formula  space group  functional  remark  energy relative to the composition-weighted average of Hf2SnSSe5 and Hf2SnSTe5 in their Cm forms [meV per atom]
Hf2SnSTe4Se  P1  GGA-PBEsol  doubtful: it includes the strain energy of another functional's geometry  8.142